Simulation summary

According to GGA-PBEsol, BaCaPd2O6 (Amm2) (remark: without LO-TO splitting) has an ω_max(Γ) of 629 cm⁻¹.
According to r2SCAN+rVV10, VTe2 (P-3m1, no. 164) has a density of states N(E) averaged over approximately EF ± 0.2 eV of 0.747 states/eV per atom, an average band velocity magnitude at EF of 2.427 10⁵ m/s, a spin polarization P close to the Fermi level of 73.87 % and a highest spin moment of any atom of 1.618 μB.
At the HSE level, MoNb2TiN4 (Pmm2, no. 25) shows a formation energy per atom of -1.17 eV/atom.
At the DD-r2SCANH level, AgCuFr2O4 (Amm2, no. 38) (uniaxial strain ε = +2% along [100]) shows a calculated bandgap energy of 3.89 eV.